DFT results

According to r²SCAN+rVV10, the reaction WF5* → WF4* + F* (further dissociation; following WF6 → WF5* + F*; the grafted W is bonded to one O of the surface) on bare wz-ZnO(10-10) surface (cell cross-section 1.34 nm² parallel to the surface) has a d(F-Zn) of the new bond, product of 1.89 Å and a d(W-O) of the new bond, product of 1.84 Å.